Calculated properties

| formula | space group | functional | remark | result | experimental value |
|---|---|---|---|---|---|
| MoSe2, doped with 10^20.6 cm⁻³ Nb, grown at 1100 °C with anion share 0.7 | - | VASP (PBEsol) | - | base-10 logarithm of the hole concentration per cm³ 20.60; acceptor level measured from the valence-band edge 0.0840 eV; decimal logarithm of the solubility in atoms per cubic centimetre 21.17; solute supersaturation Δμ -0.406 eV | - |
| Na2SnCl6 | R3, no. 146 | r2SCAN+rVV10 | - | CBM effective mass 1.15 m₀ | - |
| La3CuTiS7 | P63, no. 173 | r2SCAN | - | shear modulus 29 GPa; Young's modulus (Y) 76 GPa | - |
| CaMgSi2O6 | P1, no. 1 | r2SCAN | - | E_f -3.16 eV atom⁻¹ | CaMgSi2O6 (diopside, C2/c): formation enthalpy = -3206.2 kJ/mol (298 K) |
| NiPtAl2 | Fm-3m, no. 225 | r2SCAN | - | calculated electronic band gap 0.00 eV | - |
| complex of one Mg impurity and an adjacent vacancy (CN = 4 vacant site) in polar-phase HfO2 with Δμ(O) = −2 eV | - | VASP (HSE06 single points, Freysoldt) | Fermi level 2 eV below the conduction edge | formation energy (E_form) 2.58 eV | - |
| WS2 grown at 900 °C (anion share 0.6) with Ta at a doping level of 10^19 cm⁻³ | - | HSE06 defect energies in mass action | - | base-10 logarithm of the hole concentration per cm³ 17.75; solute supersaturation Δμ -0.923 eV | - |
| TlI | Fm-3m, no. 225 | r2SCAN | - | shear modulus 6 GPa; Young's modulus (Y) 17 GPa | - |
| K2CdSiO4 | I-4, no. 82 | r2SCAN | - | crystallographic density Dx 3.73 g/cc; decomposition energy (negative if stable) 8 meV/atom; cohesive energy of the solid 4.56 eV atom⁻¹ | - |
| SmNi2P2 | I4/mmm, no. 139 | r2SCAN | 4f moments left out | magnetization M 0.00 μ_B/atom | - |
| Ca3Sn4S7 | Imm2, no. 44 | r2SCAN+rVV10 | - | average volume per atom 23.7 Å³ per atom | - |
| MnV2O7 | C2 | r2SCAN+U | - | average volume per atom 12.4 Å³ per atom | - |